First-principles data

With r2SCAN ΔSCF on r2SCAN+rVV10 geometries, we obtain for a surface Ti atom (bonded to H and 5 N; 0.1 Å above the adsorbate-free surface's top heavy atom; one of 2 alike) beside the adsorbed product of the step H2 → H* + H* (H2 dissociates at a bond to H) on clean TiN(100) (at a coverage of 0.86/nm²) (remark: its lab check passed, but had no case like this; the product may have lower forms) a Ti 2p3/2 core-level shift with respect to the substrate line of 0.28 eV, a Ti 2p3/2 initial-state shift vs. the substrate line of 0.18 eV and a ΔBE_final(Ti 2p3/2) vs. substrate peak of 0.10 eV.